Computed values

YAlO3 [Imma]
functional: MACE-MPA-0 (machine-learned potential)
bulk modulus B: 179 GPa
expt.: YAlO3 (Pnma): bulk modulus 200.4 GPa

V$_5$NbC$_4$ [P4/m]
functional: PET-MAD-S 1.6 (machine-learned potential)
bulk modulus B: 262 GPa

Ta$_2$Y$_2$C$_3$ [C2/m]
functional: SevenNet-0 (machine-learned potential)
bulk modulus B: 133 GPa

ordered Hf$_{0.25}$Zr$_{1.75}$S [Cm]
functional: PET-OMat-S (machine-learned potential)
bulk modulus B: 114 GPa